PBEsol predicts that Zn3STe2 (Imm2) has a cell volume per atom of 24.7 A^3/atom.